First-principles data

formula & symmetry & system & theory & electronic DOS in a window of about ±0.4 eV centered on the Fermi energy [states/eV per atom] \\
\hline
V$_2$WB$_6$ & P6/mmm & neutral point defect $\mathrm{v_{V}}$, supercell size: 27 atoms & OFR2 & 0.358 \\